amorphous InGaZnO4, O atom (bonded to 2 Ga and 1 Zn at 1.85 to 1.94 Å), defect-free, quenched sample 5 by HSE06 on r²SCAN geometries (remark: such values missed their lab check; a learned potential made the glass) → oxygen-17 quadrupolar coupling C_Q 5.41 MHz